DFT results

r2SCAN predicts that MnIrGe2 in No. 12 has an average Bader charge of Mn of 0.52 e, an average Bader charge of Ir of -0.83 e and an average Bader charge of Ge of 0.15 e.

r2SCAN gives U2TiS5 in No. 62 a magnetisation μ_0M of 0.44 T and a spin polarization of the density of states at the Fermi level of 100 %.

r2SCAN predicts that Hf6Zn7 in No. 166 has a density of states at the Fermi level with spin-orbit coupling of 0.49 per eV per atom and a cohesive energy including spin-orbit coupling of 3.83 eV atom⁻¹.

r2SCAN gives Hf3Ni4Ge4 in No. 71 a 400–700 nm absorption cross section per volume of a sphere in water in the small-particle limit of 12 μm²/μm³ and a 700–1350 nm absorption cross section per volume of a sphere in water in the small-particle limit of 4.5 μm²/μm³.

r2SCAN predicts that Cs2PbV2O7 in R-3m has a ΔE(VB1–VB2) of 0.26 eV.

r2SCAN+rVV10 gives Ba4AuI2Cl in No. 10 a g(E_F) of 0.73 per eV per atom.

r2SCAN predicts that Ti8C2N3 in No. 12 has a CIELAB lightness L* of 77, a CIELAB a* of -1, a b* of 6 and a C*_ab of 6.

r2SCAN gives CaPdAgZn in R3m a real dielectric function ε_1(633 nm) of -7.5 and an imaginary relative permittivity (2nk) at 633 nm of 4.0.

r2SCAN gives Am2O2(CO3) in No. 63 an average Bader charge of Am of 2.11 e, an average Bader charge of C of 2.36 e and an average Bader charge of O of -1.32 e.

r2SCAN predicts that FeAgGa in P4/nmm has an average Bader charge of Fe of 0.05 e, an average Bader charge of Ag of -0.12 e and an average Bader charge of Ga of 0.07 e.

r2SCAN+rVV10 gives La6P5Te in No. 12 an unscreened intraband plasma energy of 2.78 eV, a lowest plasmon energy of 0.88 eV, a width of the transparent region above the plasmon frequency of 0.50 eV, a solar absorptivity of the opaque material of 67 %, a visible light transmission (VLT) through a 10 nm film of 48 % and a spectral width of the hyperbolic regime of 0.00 eV.

r2SCAN+rVV10 predicts that AgTeO4 in No. 10 has an electron effective mass m_e* along the b direction of 1.3 m₀, an effective mass m_n* for electrons 10° away from [101] of 3.1 m₀ and an effective mass m_n* for electrons 10° away from [10−1] of 14 m₀.

r2SCAN+rVV10 predicts that defect chalcopyrite HgAl2Te4 has a 5d orbital population per Hg atom (occupied states) of 10, a mean energy of the filled mercury 5d states measured from the valence band edge of -6.65 eV, a 3p orbital population per Al atom (occupied states) of 1.8, a 5s orbital population per Te atom (occupied states) of 1.7, a mean energy of the filled tellurium 5s states measured from the valence band edge of -10.79 eV and a 5p orbital population per Te atom (occupied states) of 4.5.

r2SCAN gives ZrZn2 in No. 194 a 4d orbital population per Zr atom (occupied states) of 3.6, a normalized first moment of the occupied Zr 4d projected density of states about E_F of -1.65 eV, a 3d orbital population per Zn atom (occupied states) of 9.9 and a normalized first moment of the occupied Zn 3d projected density of states about E_F of -7.16 eV.

r2SCAN gives Mg3ZrAu4 in No. 123 a g(E_F) of 0.37 per eV per atom.

r2SCAN+rVV10 gives BH3Se in No. 26 an average electron effective mass of 0.49 m₀.